Calculated properties

Calculations on rhombohedral perovskite lanthanum aluminate (external pressure of 3 GPa) with r2SCAN yield a change in volume of -1.430 %. Calculations on AlBNAs [R3m] (external pressure of 6 GPa) with PBEsol yield a change in volume of -3.559 %.